Simulation summary

V_O–H pair near the monoclinic HfO2(001)/amorphous SiO2 heterointerface, 2.5 Å into the monoclinic HfO2 from interface 1 by TASK (remark: one site in one model; shallow levels aren't counted; the passivant doesn't stay bonded at the defect; a nearby site is lower; a lower state of another sort isn't counted; includes a wider rearrangement of the stack; its depth differs with its charge) → thermodynamically stable charge state at EF = E_VBM of monoclinic HfO2 3 e, most stable charge state with the Fermi level at the conduction-band minimum of monoclinic HfO2 -1 e
heavily oxygen-doped BP (F-43m, 2.7×10²¹ dopant atoms/cm³ on 6.25% of the phosphorus sites), periodic array of neutral dopants, at the undoped r2SCAN lattice, site symmetry 3m, no spin-orbit coupling by LAK on r2SCAN geometries (remark: not checked against measurements) → M_rms·V_cell for dopant scattering of electrons (q = 1.39 Å⁻¹, states 0.10 eV from Ec) 14 eV Å³
(101)-oriented alpha-cristobalite SiO2 with a silanol number of 4.9 OH/nm2 (all single silanols), reaction O-WF5* + glycol → O-WF4(OCH2CH2OH)* + HF (co-reactant's ligand exchange; following O-H* + WF6 → O-WF5* + HF; the grafted W is bonded to one O of the surface), 1.63 nm² cell by HSE06-D3(BJ)//r2SCAN+rVV10 → energy of the slab's lowest unoccupied state relative to the vacuum level after reaction and removal of any gas-phase product -3.85 eV
CH3CH2I on Me-amd-precovered Ru(0001) (3.1 Me-amd/nm²), 1.59 nm² cell, Me-amd: N,N'-dimethylacetamidinate by rev-vdW-DF2 → net QTAIM charge on the adsorbate -0.17 e, Δφ on adsorption 0.04 eV, highest adsorbate normal-mode frequency (harmonic approximation) 3054 cm⁻¹
amorphous In-Ga-Zn oxide (In:Ga:Zn = 5:1:3), O atom (bonded to 3 In; 3.23 Å from the defect) at an O vacancy with one H 2.4 Å away (charge -1; as H on metal; the missing O was bonded to 2 In, 1 Ga and 1 Zn; the metals nearest to the vacant site are In at 1.5 Å, In at 1.8 Å, Zn at 2.6 Å, Ga at 2.9 Å and Zn at 3.7 Å) by LAK on r2SCAN geometries (remark: such values missed their lab check; a learned potential made the glass; it may ionize in a larger cell; metals trap two of the electrons, and in HSE06 such forms are almost never as stable as charge +1) → electric quadrupole coupling constant C_Q of the O-17 nucleus 4.55 MHz
a Ge dangling bond (backed by two Ge and one Si) near the interface of SiO2 on relaxed Si0.25Ge0.75(001), 0.5 Å into the Si0.25Ge0.75 from interface 2, total charge 0, reaction: Ge• + HCl → Ge-Cl + H by LC-ωPBE + transition-state theory with a kT/h prefactor (remark: one path at one site in one model; the released atom ends up bonded, not free; an end point may not be fully relaxed; more than one step, with one saddle converged; not checked against measurements) → zero-point-corrected log10 of the reverse reaction rate in s⁻¹ at 125 °C -6.3, zero-point-corrected log10 of the reverse reaction rate in s⁻¹ at 400 °C 1.8
clean Ge(100)-p(2×2) with buckled dimers, N atom (bonded to 2 C and Sn; one of 2 alike) of intact adsorbed Sn(NMe2)4, coverage 0.78 per nm² by r2SCAN on r2SCAN+rVV10 geometries (remark: at best metastable, as a reacted form is lower; less sure, as electrons probably drifted into a level that the hole pulls down) → final-state partial charge on N from Bader analysis, including the charge of the core hole -1.20 e, change in adsorbate Bader electron population from the ground state to the core-hole state (overestimates electron transfer) 0.43
clean (100) surface of copper, band of the rock of CH3 bonded to Si (the lower in wavenumber of 2 such; 3 modes per cell) at the reacting site after the step SiMe3(NMe2) → SiMe3* + NMe2*, 1.0 nm² cell by PBEsol (remark: such values missed their lab check in r2SCAN+rVV10; the product may have lower forms) → intensity-weighted centroid of the harmonic frequencies 676 cm⁻¹
gas-phase protolysis MoCp2Cl2 + N2H4 → Mo(NH2NH)CpCl2 + CpH by PW6B95-D3(BJ)//ωB97X-D3(BJ) (remark: the same calculation in ωB97M-V missed its lab check on activation energies; a far lower saddle may exist) → enthalpy barrier at 298 K with respect to the free reactants on the singlet potential energy surface 85.8 kJ mol⁻¹
Si0.5Ge0.5(100)-(2×1):H (one H per dimer atom), etch step F2(g) → 2 F (together on its neighbour Si), with the surface's Si-Si and Si-Ge parted, and Si-Ge formed (the first reaction of F2 near the Si-Si back bond of (*Ge)(*GeH)(*Si)SiH), near the site: one Si that starts bonded to Si at 2.36, Si at 2.36, Si at 2.39 and Ge at 2.41 Å, 1.22 nm² cell by HSE06-D3(BJ)//r2SCAN+rVV10 (remark: not checked against measurements; one random arrangement of the alloy) → reaction energy ΔEr (product relative to isolated reactants) -5.76 eV
hydroxyl-terminated monoclinic ZrO2(-111) with 4.5 bridging OH/nm², loaded with 0.8 HCl/nm², 1.33 nm² cell by r2SCAN+rVV10 (remark: a rebuilt layer, which a real surface needn't reach) → number of severed backbonds in the slab cell 3
reaction TiCpCl3* + H* → TiCpCl2* + HCl* on Al-terminated Al3Ti(110) precovered with 17.1 H per nm², 1.4 nm² cell by RPBE//rev-vdW-DF2 (remark: the layer rearranges into a higher form than its reference, and a lower one may exist; the search may have missed a lower arrangement of the layer) → activation barrier from reactants adsorbed at infinite separation 2.18 eV
gaseous GaOF, name: fluorooxogallium by binary-encounter-Bethe (BEB) theory on G0W0 levels//ωB97X-D3(BJ) (remark: not checked against measurements) → total electron-impact ionization cross section Q_ion(12 eV) 0.147 Å², total electron-impact ionization cross section Q_ion(15 eV) 0.684 Å², total electron-impact ionization cross section Q_ion(20 eV) 1.74 Å², total electron-impact ionization cross section Q_ion(30 eV) 3.35 Å², total electron-impact ionization cross section Q_ion(50 eV) 5.04 Å², total electron-impact ionization cross section Q_ion(70 eV) 5.68 Å²
Al(CH3)2Cl(a) → Al(CH3)Cl(a) + CH3(a) on Al-terminated RuAl(100) with 11.2 adsorbed CO per nm², 1.07 nm² cell by optB88-vdW//rev-vdW-DF2 (remark: the same calculation in rev-vdW-DF2 missed its lab check on clean surfaces' barriers; the layer rearranges into a higher form than its reference, and a lower one may exist; the barrier may be far too high, as the top wasn't joined to the reactant; no saddle, as the path falls straight to the products) → E_max(proposed path) − E(adsorbed reactant) 3.88 eV, highest energy on the proposed pathway, relative to the vapor-phase reactant 3.42 eV
w-AlN, aluminum-site beryllium, charge 0, spin 1/2, about C3v symmetry, nucleus: Al with 4 N at 1.89 to 1.90 Å, 2.83 Å from the atom with the most spin by HSE06 (remark: the isotropic part lacks core polarization) → isotropic ²⁷Al HFCC 6.11 MHz, ²⁷Al anisotropic hyperfine constant b (A∥ = a + 2b) 0.39 MHz
cubic diamond (C), oxygen–oxygen complex (O_C–O_C), charge +1, spin 1/2, about Cs symmetry, nucleus: C with 4 C at 1.53 to 1.55 Å, 2.34 Å from the atom with the most spin by PBEsol on HSE06 geometries → isotropic HFCC for ¹³C 26.4 MHz, axial component b of the carbon-13 hyperfine tensor (A∥ = a + 2b) 3.05 MHz, spin density integrated over the atom's Voronoi cell 0.027 electrons